Relaxed structures from a DFT study of interstitial N near the interface of SiO2 on Si3N4

They can include metastable forms and reference structures, such as a clean host or a free molecule. Learned potentials proposed many of the starting structures, and made any amorphous part.

A periodic cell (H11N82O75Si97, charge -2, net moment 1 μB), relaxed in r2SCAN:
265
Lattice="11.3 0 0 0 11.3 0 0.0291 0.0511 25.4063" pbc="T T T"
O 6.299 10.115 0.109
Si 6.86 8.589 0.216
N 1.79 6.43 0.316
Si 3.213 9.71 0.277
O 10.49 10.564 0.342
O 8.999 5.885 0.357
N 10.722 7.843 0.426
Si 9.645 2.228 0.685
O 4.978 5.907 0.807
N 4.183 8.344 0.794
O 11.108 2.914 0.888
N 1.676 9.247 0.854
Si 1.174 1.981 1.033
Si 6.117 4.793 1.106
N 3.786 11.126 1.059
N 8.327 3.088 1.289
Si 3.486 3.803 1.321
Si 5.52 10.899 1.258
Si 10.015 6.594 1.404
N 6.286 1.025 1.601
O 2.57 2.508 1.657
N 5.096 3.497 1.731
N 9.278 0.858 1.844
N 6.632 7.941 1.806
Si 1.539 6.112 1.949
Si 10.631 11.112 1.903
N 11.215 5.488 1.986
Si 7.791 1.587 2.078
N 0.687 0.87 2.212
N 2.725 4.941 2.321
N 7.122 5.273 2.437
Si 5.038 8.398 2.358
Si 1.326 9.179 2.566
Si 5.537 2.139 2.723
Si 8.059 3.884 2.803
N 5.219 10.041 2.771
Si 7.416 6.923 2.948
N 9.171 7.105 2.885
H 10.292 9.032 2.949
N 11.004 9.75 2.86
Si 3.771 11.009 2.873
N 1.509 7.529 3.048
N 7.093 2.537 3.406
Si 11.003 4.615 3.455
H 3.66 6.865 3.485
N 2.4 10.177 3.5
N 4.331 1.251 3.621
N 0.903 3.426 3.734
N 9.513 3.85 3.731
N 4.434 7.479 3.683
Si 0.735 1.695 3.837
Si 2.41 4.24 3.853
H 9.754 1.866 4.139
N 10.503 1.283 4.475
Si 9.702 6.739 4.535
N 11.203 6.009 4.619
N 6.866 7.387 4.565
N 2.461 5.673 4.715
Si 1.391 6.927 4.718
N 2.001 1.146 4.884
N 3.47 3.528 4.984
Si 3.564 1.863 5.113
N 8.495 5.572 5.12
Si 1.93 10.722 5.108
H 7.452 2.46 5.244
Si 5.286 7.216 5.16
Si 9.076 4.029 5.464
N 0.376 10.438 5.7
N 9.315 7.817 5.829
Si 10.345 0.352 5.854
Si 7.839 6.873 5.916
N 8.125 2.714 5.971
Si 3.349 5.002 5.961
N 4.917 5.67 6.002
N 1.907 7.722 6.185
N 3.138 10.166 6.213
N 8.987 10.713 6.319
H 10.932 4.98 6.357
H 5.611 10.703 6.384
N 5.125 8.291 6.538
N 10.256 4.277 6.625
N 4.239 1.549 6.67
Si 3.412 8.551 6.784
Si 9.372 9.11 6.916
Si 4.349 11.145 6.972
N 10.816 0.875 7.383
N 2.31 5.202 7.355
Si 5.854 5.281 7.422
N 7.059 6.574 7.38
Si 0.429 10.666 7.419
Si 7.545 2.491 7.581
N 6.137 3.562 7.631
Si 1.867 6.833 7.744
N 7.781 9.176 7.774
Si 8.081 10.922 7.825
N 6.875 0.877 7.922
Si 6.404 8.161 7.852
N 10.831 9.303 7.966
Si 4.741 2.576 8.085
N 1.701 0.211 8.186
Si 10.333 3.78 8.23
N 0.661 3.144 8.259
N 3.215 7.733 8.306
N 9.004 2.72 8.519
Si 0.601 1.487 8.555
Si 2.008 4.076 8.617
N 4.29 10.839 8.68
N 4.952 5.575 8.818
N 3.343 3.137 8.86
N 0.633 7.006 8.939
Si 5.72 0.385 9.236
N 8.968 11.213 9.263
Si 4.356 7.053 9.422
N 5.7 8.154 9.443
Si 0.302 8.661 9.36
N 10.263 4.901 9.525
Si 2.659 10.997 9.503
H 5.273 4.992 9.582
Si 9.483 1.527 9.698
N 5.177 1.893 9.678
N 1.721 9.598 9.957
N 11.169 1.367 10.126
H 9.43 4.825 10.091
N 1.733 4.868 10.122
Si 0.275 5.779 10.173
N 6.532 10.666 10.291
Si 3.63 2.296 10.404
N 2.56 0.995 10.65
Si 8.09 11.256 10.733
Si 5.965 9.14 10.831
N 10.888 8.746 10.909
N 8.385 1.667 10.993
N 3.898 6.527 10.987
H 8.799 7.068 11.026
Si 2.958 5.064 11.29
Si 1.123 9.35 11.568
Si 0.616 1.06 11.745
N 3.683 3.526 11.659
N 11.176 6.295 11.785
Si 9.97 7.575 11.756
O 7.161 8.813 11.919
N 4.582 9.114 11.864
Si 3.748 7.662 12.278
N 8.72 10.902 12.31
N 2.043 8.082 12.382
N 0.806 10.751 12.429
Si 8.98 1.362 12.576
N 10.584 1.86 12.685
O 2.284 5.532 12.694
Si 1.152 6.673 12.883
O 5.575 4.732 12.962
Si 7.482 10.022 13.018
N 6.096 11.107 13.026
O 1.531 1.555 13.22
Si 4.655 10.213 13.236
O 3.298 10.998 13.194
Si 4.405 3.593 13.259
N 9.599 8.155 13.33
H 10.21 8.934 13.573
O 7.844 1.825 13.678
O 5.178 2.257 13.727
N 4.594 7.065 13.751
Si 5.94 5.98 13.924
O 7.392 6.767 13.91
Si 1.808 11.064 13.87
Si 6.372 1.209 13.979
O 0.628 4.005 13.998
Si 0.241 2.371 14.074
O 0.79 6.933 14.447
O 3.366 3.996 14.487
Si 8.38 7.946 14.512
O 1.318 9.543 14.6
N 7.58 9.469 14.647
N 4.856 9.566 14.852
O 10.328 2 15.147
Si 1.846 3.909 15.122
Si 4.423 7.971 15.215
O 6.086 5.198 15.352
Si 1.41 8.149 15.366
N 2.145 0.294 15.465
O 6.341 0.547 15.486
O 1.412 2.411 15.525
Si 6.282 10.2 15.594
O 2.936 7.78 15.771
O 9.029 7.731 15.983
O 1.48 4.836 16.448
O 5.449 7.42 16.377
Si 10.395 1.883 16.74
Si 6.163 6.008 16.739
O 0.675 8.147 16.823
O 10.228 5.634 16.863
Si 1.617 0.452 17.043
O 8.853 1.594 17.154
O 6.238 9.91 17.204
O 0.02 0.673 17.262
Si 9.141 6.742 17.252
Si 0.145 4.715 17.398
O 7.634 6.161 17.393
O 10.858 3.228 17.512
O 5.368 5.12 17.795
O 1.949 10.299 17.758
O 2.393 1.563 17.979
Si 1.104 9.002 18.14
O 4.784 2.72 18.273
Si 8.022 1.779 18.495
O 7.325 3.252 18.538
Si 5.87 10.749 18.539
O 4.401 0.096 18.586
O 6.881 0.678 18.658
Si 5.832 3.867 18.69
O 9.535 7.384 18.709
Si 3.774 1.572 18.781
O 11.01 9.518 18.791
O 0.412 5.196 18.927
O 1.932 8.074 19.207
Si 9.878 8.709 19.582
O 9.024 1.482 19.734
O 8.493 9.503 19.784
O 5.982 9.838 19.893
O 5.766 4.503 20.178
O 3.797 6.421 20.232
O 3.601 1.958 20.357
Si 0.597 4.907 20.496
Si 2.445 7.288 20.52
O 1.641 3.68 20.62
Si 7.292 9.78 20.838
Si 4.801 5.444 21.066
O 1.284 6.274 21.076
O 10.49 8.619 21.107
Si 8.92 0.915 21.236
Si 2.965 3.078 21.314
O 10.527 4.473 21.31
O 7.62 11.244 21.508
O 10.199 11.283 21.582
O 2.852 8.347 21.702
O 3.891 4.324 21.82
O 5.728 6.349 22.031
O 7.15 8.606 21.959
O 8.898 2.3 22.094
Si 10.795 9.879 22.113
O 1.086 10.173 22.301
Si 9.968 3.463 22.484
O 2.554 2.309 22.664
Si 6.746 7.3 22.852
Si 2.165 9.138 22.923
O 11.229 2.619 23.023
O 8.061 6.427 23.265
O 10.124 9.445 23.513
Si 1.393 2.847 23.625
O 9.279 4.252 23.727
O 1.472 4.525 23.716
O 1.252 8.098 23.776
O 3.669 6.486 23.986
O 3.195 9.78 24.023
Si 8.308 5.326 24.446
N 6.088 7.736 24.377
Si 2.53 5.441 24.557
H 9.52 1.763 24.736
O 1.544 1.825 24.879
O 6.895 4.747 25.037
Si 4.68 7.129 25.126
Si 9.956 9.245 25.097
O 3.371 4.197 25.173
O 8.435 8.845 25.337
Si 1.074 7.959 25.37

A periodic cell (H11N82O75Si97, charge -3), relaxed in r2SCAN:
265
Lattice="11.3 0 0 0 11.3 0 0.0291 0.0511 25.4063" pbc="T T T"
O 6.298 10.135 0.135
Si 6.855 8.608 0.246
O 8.953 5.934 0.334
N 1.767 6.427 0.327
Si 3.196 9.726 0.301
O 10.5 10.565 0.308
N 10.711 7.843 0.436
Si 9.622 2.238 0.654
O 11.094 2.907 0.832
N 4.168 8.368 0.832
Si 1.17 1.986 0.941
O 4.966 5.946 0.855
N 1.663 9.247 0.873
Si 6.096 4.817 1.129
N 3.774 11.141 1.076
N 8.32 3.098 1.294
Si 3.475 3.808 1.312
Si 5.51 10.915 1.275
Si 9.991 6.591 1.399
N 6.278 1.043 1.601
O 2.556 2.506 1.596
N 5.082 3.513 1.749
N 9.271 0.858 1.818
N 6.628 7.957 1.839
Si 10.633 11.117 1.869
N 11.189 5.475 1.983
Si 1.515 6.103 1.955
Si 7.788 1.594 2.076
N 0.688 0.881 2.156
N 2.704 4.932 2.324
Si 5.033 8.414 2.388
N 7.117 5.276 2.456
Si 1.312 9.173 2.578
Si 5.532 2.151 2.727
Si 8.055 3.884 2.816
N 10.992 9.765 2.85
N 5.213 10.059 2.791
N 9.167 7.087 2.904
Si 3.758 11.017 2.879
Si 7.413 6.925 2.969
H 10.273 9.06 2.974
N 1.49 7.519 3.066
N 7.09 2.536 3.416
Si 11.001 4.59 3.45
H 3.662 6.878 3.518
N 2.393 10.169 3.5
N 4.321 1.259 3.612
N 0.907 3.404 3.726
N 9.515 3.824 3.739
N 4.441 7.488 3.717
Si 0.746 1.669 3.808
Si 2.408 4.228 3.857
H 9.761 1.791 4.151
N 10.532 1.236 4.487
Si 9.704 6.699 4.55
N 11.208 5.971 4.626
N 6.88 7.363 4.596
N 2.471 5.658 4.725
Si 1.391 6.903 4.734
N 2.005 1.125 4.876
N 3.472 3.511 4.982
Si 3.566 1.847 5.112
Si 1.947 10.699 5.118
N 8.503 5.529 5.155
Si 5.298 7.202 5.19
H 7.488 2.401 5.275
Si 9.098 3.985 5.481
N 0.406 10.398 5.727
Si 10.387 0.316 5.886
Si 7.852 6.837 5.946
N 9.333 7.772 5.854
N 8.175 2.65 5.99
Si 3.36 4.974 5.969
N 4.925 5.649 6.021
N 1.911 7.683 6.211
N 3.161 10.126 6.204
H 5.656 10.697 6.228
N 9.033 10.662 6.349
H 10.959 4.913 6.398
N 4.27 1.513 6.646
N 5.141 8.274 6.569
N 10.278 4.208 6.65
Si 3.422 8.517 6.811
Si 9.403 9.058 6.947
Si 4.422 11.098 6.902
N 10.851 0.817 7.43
N 2.32 5.136 7.362
Si 5.872 5.24 7.436
N 7.067 6.544 7.408
Si 0.464 10.612 7.45
Si 7.583 2.433 7.601
N 6.176 3.522 7.608
Si 1.882 6.768 7.756
N 7.804 9.132 7.804
N 6.917 0.81 7.896
Si 6.41 8.131 7.894
Si 8.128 10.875 7.851
N 10.864 9.247 7.995
Si 4.778 2.531 8.069
N 1.732 0.145 8.233
N 0.689 3.07 8.291
Si 10.361 3.699 8.259
N 3.235 7.658 8.313
Si 0.635 1.417 8.623
N 9.025 2.648 8.578
Si 2.045 4.002 8.634
N 4.379 10.753 8.595
N 4.976 5.517 8.839
N 3.386 3.069 8.869
N 0.653 6.938 8.954
Si 5.762 0.325 9.205
N 8.976 11.171 9.314
Si 0.357 8.598 9.377
N 10.293 4.828 9.543
Si 4.36 6.983 9.451
N 5.682 8.113 9.481
Si 2.769 10.91 9.49
N 5.278 1.857 9.63
H 5.275 4.916 9.599
Si 9.51 1.469 9.791
N 1.806 9.503 9.952
N 1.766 4.799 10.13
H 9.44 4.802 10.083
N 11.207 1.325 10.209
Si 0.305 5.706 10.188
N 6.523 10.618 10.317
Si 3.744 2.214 10.417
N 2.818 0.838 10.635
Si 8.085 11.182 10.781
N 10.966 8.697 10.934
Si 5.9 9.114 10.872
N 3.896 6.453 11.014
H 8.841 7.085 11.03
N 8.459 1.569 11.122
Si 2.982 4.955 11.318
N 3.816 3.48 11.648
Si 1.219 9.27 11.566
N 11.186 6.221 11.799
Si 10.022 7.544 11.779
Si 0.587 1.037 11.856
N 4.488 9.106 11.903
O 7.048 8.697 11.969
Si 3.779 7.577 12.312
N 8.653 10.728 12.336
N 2.064 7.963 12.43
N 0.952 10.675 12.446
Si 8.992 1.142 12.717
O 2.235 5.341 12.712
O 1.532 1.978 12.818
O 5.767 4.672 12.869
Si 1.175 6.545 12.901
N 10.589 1.46 12.964
Si 7.397 9.899 13.061
N 6.035 11.004 13.077
Si 4.564 3.582 13.255
Si 4.591 10.136 13.341
N 9.666 8.127 13.354
H 10.216 8.962 13.546
O 3.261 10.954 13.615
O 5.252 2.192 13.691
N 4.684 6.955 13.728
O 7.868 1.621 13.806
Si 6.074 5.899 13.874
O 7.506 6.715 13.875
Si 6.358 1.093 14.038
Si 1.695 10.695 14.005
Si 0.486 1.971 14.247
O 0.809 6.702 14.475
Si 8.446 7.894 14.539
O 3.721 4.11 14.558
O 1.398 9.251 14.717
N 7.574 9.378 14.693
N 4.86 9.401 14.909
O 1.431 3.123 14.995
N 1.153 0.531 15.101
O 10.458 2.379 15.232
Si 4.491 7.787 15.237
O 6.255 5.088 15.276
O 6.265 0.429 15.528
Si 1.468 7.829 15.454
Si 6.258 10.082 15.664
Si 2.66 3.71 15.801
O 3.012 7.5 15.798
O 9.101 7.656 15.999
O 5.565 7.263 16.359
O 1.783 4.838 16.746
Si 6.285 5.836 16.694
Si 1.204 0.365 16.82
Si 10.328 2.094 16.785
O 10.375 5.57 16.836
O 3.595 2.93 16.866
O 0.702 7.832 16.888
O 8.755 2.039 17.126
O 10.959 0.674 17.248
Si 9.235 6.627 17.242
O 7.756 5.981 17.338
O 6.185 9.874 17.272
O 1.671 10.169 17.316
Si 0.325 4.74 17.484
O 2.1 1.32 17.712
O 11.086 3.236 17.669
O 5.465 4.944 17.711
Si 0.987 8.936 18.053
O 4.361 0.383 18.176
Si 3.588 1.9 18.242
Si 5.76 10.96 18.434
O 6.947 0.733 18.508
Si 8.036 1.889 18.537
O 9.501 7.312 18.717
O 10.876 9.46 18.658
O 4.999 2.688 18.855
O 7.461 3.358 18.893
Si 5.945 3.934 18.88
O 0.375 5.382 18.988
O 1.9 8.27 19.233
Si 9.76 8.697 19.528
O 9.096 1.393 19.67
O 8.338 9.434 19.726
O 2.966 2.146 19.833
O 5.83 10.116 19.866
O 5.936 4.945 20.156
O 3.684 6.523 20.224
Si 2.376 7.434 20.532
Si 0.453 5.14 20.568
O 1.422 3.914 20.822
Si 7.156 9.864 20.761
Si 4.741 5.559 21.016
O 10.407 8.705 21.045
Si 2.8 3.125 21.057
O 1.154 6.517 21.123
Si 8.915 0.95 21.201
O 10.362 4.696 21.351
O 3.903 4.261 21.521
O 7.61 11.285 21.459
O 2.855 8.457 21.72
O 10.168 11.336 21.661
O 6.973 8.683 21.903
O 8.869 2.375 22
O 5.52 6.455 22.128
Si 10.737 9.9 22.109
O 1.023 10.192 22.335
Si 9.895 3.562 22.446
O 2.513 2.332 22.464
Si 6.637 7.376 22.835
Si 2.136 9.194 22.948
O 11.182 2.744 22.975
O 7.955 6.473 23.229
Si 1.399 2.889 23.48
O 10.076 9.395 23.498
O 9.181 4.28 23.724
O 1.524 4.559 23.669
O 1.253 8.122 23.796
O 3.654 6.533 24.026
O 3.165 9.831 24.055
Si 8.234 5.383 24.421
N 6.068 7.782 24.412
Si 2.533 5.46 24.56
H 9.467 1.778 24.705
O 1.553 1.892 24.774
O 6.848 4.781 25.053
Si 9.947 9.238 25.089
O 3.4 4.234 25.173
Si 4.67 7.158 25.161
Si 1.064 7.962 25.382
O 8.431 8.869 25.387

A periodic cell (H11N82O75Si97, charge -3), relaxed in r2SCAN:
265
Lattice="11.3 0 0 0 11.3 0 0.0291 0.0511 25.4063" pbc="T T T"
O 6.305 10.102 0.101
Si 6.868 8.573 0.201
N 1.793 6.412 0.312
Si 3.219 9.704 0.274
O 10.497 10.554 0.34
O 9.007 5.873 0.367
N 10.726 7.836 0.43
Si 9.657 2.22 0.677
O 4.983 5.904 0.817
N 4.193 8.337 0.787
O 11.125 2.901 0.864
N 1.685 9.238 0.855
Si 1.191 1.97 1.02
Si 6.122 4.792 1.118
N 3.797 11.12 1.055
N 8.345 3.083 1.288
Si 3.495 3.796 1.329
Si 5.532 10.891 1.251
Si 10.023 6.59 1.411
N 6.299 1.018 1.595
O 2.579 2.501 1.662
N 5.105 3.492 1.74
N 9.289 0.851 1.839
N 6.645 7.933 1.799
Si 1.549 6.107 1.949
Si 10.643 11.106 1.9
N 11.225 5.485 1.99
Si 7.805 1.582 2.073
N 0.698 0.867 2.204
N 2.735 4.937 2.322
N 7.131 5.269 2.445
Si 5.051 8.392 2.353
Si 1.339 9.178 2.566
Si 5.551 2.131 2.722
Si 8.072 3.88 2.802
N 5.233 10.035 2.765
N 9.181 7.104 2.892
N 11.015 9.748 2.859
Si 3.785 11.006 2.872
Si 7.428 6.922 2.953
N 1.522 7.527 3.042
H 10.304 9.029 2.95
N 7.107 2.53 3.401
Si 11.012 4.623 3.463
H 3.677 6.861 3.493
N 2.411 10.177 3.497
N 4.345 1.248 3.619
N 0.911 3.431 3.735
N 9.52 3.861 3.732
N 4.452 7.478 3.683
Si 0.745 1.698 3.832
Si 2.418 4.246 3.859
H 9.766 1.875 4.142
N 10.513 1.281 4.464
Si 9.714 6.75 4.549
N 11.216 6.019 4.621
N 6.881 7.393 4.567
N 2.474 5.684 4.71
Si 1.405 6.938 4.719
N 2.014 1.153 4.873
N 3.478 3.538 4.988
Si 3.575 1.872 5.112
N 8.511 5.584 5.138
Si 1.944 10.729 5.108
H 7.459 2.467 5.246
Si 5.301 7.228 5.167
Si 9.087 4.037 5.467
N 0.39 10.441 5.696
N 9.33 7.832 5.84
Si 10.363 0.36 5.853
Si 7.853 6.89 5.928
N 8.137 2.722 5.968
Si 3.355 5.021 5.968
N 4.925 5.686 6.012
N 1.92 7.747 6.173
N 3.167 10.185 6.198
H 10.963 4.963 6.347
N 9.006 10.722 6.321
H 5.636 10.72 6.372
N 5.144 8.312 6.533
N 10.286 4.257 6.609
N 4.263 1.565 6.658
Si 3.43 8.571 6.776
Si 9.393 9.123 6.939
Si 4.377 11.162 6.966
N 2.306 5.238 7.347
N 10.841 0.891 7.372
Si 5.86 5.309 7.441
N 7.068 6.598 7.39
Si 0.44 10.671 7.418
Si 7.565 2.51 7.583
N 6.161 3.592 7.629
Si 1.868 6.872 7.749
N 7.795 9.196 7.778
Si 8.097 10.944 7.828
N 6.89 0.898 7.912
Si 6.416 8.188 7.868
N 10.849 9.322 7.989
Si 4.768 2.599 8.071
N 1.718 0.206 8.171
N 0.697 3.153 8.247
Si 10.367 3.781 8.225
N 3.229 7.762 8.293
Si 0.634 1.496 8.546
N 9.022 2.736 8.514
Si 2.029 4.106 8.61
N 4.314 10.864 8.67
N 3.383 3.191 8.831
N 4.962 5.618 8.837
N 0.653 7.057 8.954
Si 5.742 0.407 9.235
N 8.98 11.239 9.259
Si 4.358 7.102 9.436
N 5.701 8.199 9.449
Si 0.337 8.71 9.411
N 10.312 4.903 9.504
Si 2.683 11.018 9.495
H 5.273 5.032 9.604
Si 9.495 1.549 9.704
N 5.199 1.92 9.66
H 9.407 5.038 9.93
N 1.778 9.619 9.988
N 11.184 1.395 10.108
N 1.756 4.894 10.108
Si 0.296 5.815 10.174
N 6.549 10.694 10.292
Si 3.658 2.349 10.381
N 2.555 1.071 10.569
Si 8.114 11.266 10.745
H 8.924 7.178 10.853
Si 5.969 9.175 10.855
N 8.421 1.678 11.012
N 3.875 6.603 10.996
N 10.942 8.831 10.96
Si 2.981 5.102 11.283
N 3.729 3.566 11.638
Si 1.165 9.403 11.628
Si 0.681 1.128 11.691
N 11.2 6.344 11.756
Si 9.978 7.646 11.794
O 7.17 8.817 11.91
N 4.571 9.173 11.88
Si 3.716 7.725 12.318
N 8.796 10.889 12.284
N 1.041 10.863 12.425
N 2.019 8.134 12.5
Si 9.033 1.334 12.587
N 10.644 1.812 12.703
O 2.294 5.548 12.67
Si 1.138 6.66 12.902
O 5.526 4.812 12.992
Si 7.611 9.969 13.042
N 6.24 11.105 13.036
O 3.606 0.094 13.058
O 1.642 1.79 13.061
Si 4.749 10.308 13.22
Si 4.417 3.619 13.272
N 9.566 8.1 13.323
Si 2.098 0.222 13.669
O 7.923 1.825 13.693
O 5.274 2.319 13.724
N 4.491 7.123 13.794
Si 6.444 1.223 13.981
O 0.591 4.078 13.954
Si 5.843 6.052 13.982
O 7.281 6.804 14.009
Si 0.217 2.449 14.075
H 10.768 8.895 14.26
O 3.336 3.998 14.479
O 0.792 6.704 14.484
Si 8.43 7.908 14.498
N 7.635 9.454 14.679
N 4.879 9.628 14.822
O 0.19 9.196 14.889
O 10.271 2.179 15.15
Si 1.792 3.948 15.095
Si 4.251 8.098 15.209
N 2.1 11.211 15.237
O 1.376 2.429 15.421
O 5.906 5.268 15.412
Si 1.087 7.998 15.446
O 6.384 0.563 15.491
O 2.695 8.167 15.536
Si 6.331 10.205 15.567
O 9.064 7.622 15.981
O 1.387 4.812 16.462
O 5.101 7.439 16.473
Si 10.448 1.833 16.706
Si 1.655 0.224 16.765
Si 5.956 6.085 16.79
O 10.026 5.448 16.977
O 0.737 7.763 17.032
O 0.068 0.569 17.052
O 8.917 1.51 17.172
O 6.28 9.873 17.174
Si 9.023 6.676 17.273
Si 0.066 4.648 17.436
O 7.443 6.297 17.41
O 10.932 3.111 17.6
O 2.449 1.378 17.707
O 1.916 10.14 17.673
O 5.266 5.094 17.841
Si 1.127 8.86 18.169
O 4.76 2.652 18.259
O 7.302 3.208 18.434
Si 8.029 1.741 18.461
Si 5.892 10.698 18.509
Si 3.723 1.468 18.647
Si 5.807 3.809 18.649
O 4.417 11.311 18.559
O 6.894 0.635 18.65
O 9.45 7.312 18.735
O 11.021 9.401 18.789
O 0.36 5.19 18.95
O 1.993 8.064 19.311
Si 9.861 8.636 19.571
O 8.982 1.499 19.757
O 8.509 9.488 19.78
O 5.996 9.787 19.87
O 3.441 1.852 20.225
O 5.816 4.421 20.161
O 3.828 6.35 20.272
Si 0.571 4.885 20.507
O 1.587 3.638 20.615
Si 2.486 7.225 20.577
Si 7.296 9.734 20.821
Si 4.833 5.336 21.055
O 1.304 6.22 21.113
O 10.458 8.562 21.112
Si 8.909 0.879 21.235
Si 2.921 2.982 21.232
O 10.507 4.452 21.343
O 7.621 11.191 21.518
O 10.2 11.246 21.556
O 3.905 4.188 21.744
O 2.909 8.27 21.77
O 7.136 8.54 21.929
O 8.902 2.246 22.132
O 5.749 6.231 22.058
Si 10.794 9.837 22.082
O 1.095 10.113 22.252
Si 9.962 3.424 22.504
O 2.534 2.237 22.61
Si 6.747 7.242 22.84
Si 2.174 9.11 22.922
O 11.231 2.595 23.046
O 8.076 6.401 23.276
O 10.144 9.439 23.508
Si 1.415 2.811 23.599
O 1.508 4.489 23.7
O 9.275 4.212 23.754
O 1.251 8.088 23.785
O 3.678 6.462 23.989
O 3.188 9.782 24.024
N 6.094 7.713 24.366
Si 8.316 5.304 24.459
Si 2.539 5.418 24.556
H 9.519 1.742 24.735
O 1.585 1.812 24.872
O 6.898 4.737 25.051
Si 4.687 7.115 25.123
Si 9.966 9.236 25.088
O 3.389 4.185 25.182
O 8.442 8.837 25.321
Si 1.079 7.947 25.375
